Calculations on Rb2PdBiAs in Amm2 with GGA-PBE yield a ρ$_{calc}$ of 5.188 g/cm^3, an average distance from each atom to its closest neighbor of 2.977 Å, an a-axis lattice constant of 6.580 Å, a unit cell dimension b of 7.216 Å, a cell parameter along the c axis of 15.13 Å and an average distance between Rb and its 2 nearest neighbours of 3.570 Å.
With r2SCAN+rVV10, we obtain for iodine incorporated on the tellurium sublattice ($\mathrm{I_{Te}}$) in AuNaTe in P6$_{3}$/mmc (1 in 8) a computed E$_{gap}$ (HOMO-LUMO) of 0.000 eV.
With PBEsol+D3, we obtain for the (10$\bar{1}$0) face of 4H-ZnS (10.0 Å film) (remark: doubtful: it includes the strain energy of another functional's geometry) a surface energy γ of 0.89 J/m^2.
Calculations on selenium incorporated on the chlorine sublattice ($\mathrm{Se_{Cl}}$) in Na$_{3}$OCl in Pm$\bar{3}$m (1 in 8) with mBJ yield a cell spin magnetic moment of 1 Bohr magnetons and a maximum spin magnetic moment on a single atom of 0.118 Bohr magnetons.